Calculations on the band of the N-H stretch of NH bonded to Hf and Si (one mode per cell) at the reacting site after the step N-H* + HfCl4 → N-HfCl3* + HCl on NH₂-functionalized (101) face of α-cristobalite SiO₂ (4.9 groups/nm²) (in-plane cell area of 1.6 nm²) with rev-vdW-DF2 (remark: such values missed their lab check in r2SCAN+rVV10; one of several forms of this termination; the product may have lower forms) yield a band position (harmonic approximation) of 3298 cm⁻¹. Calculations on the band of the antisymmetric deformation of SiH3 bonded to Si (4 modes per cell) at the reacting site after the step Si2H6(g) → SiH3* + SiH3* (at an adatom and the nearest rest atom (bare Si and bare Si)) on clean Si(111)-2×2 with adatoms (in-plane cell area of 1.5 nm²) with GGA-PBEsol (remark: the product may have lower forms) yield an intensity-weighted band centre (harmonic) of 882 cm⁻¹.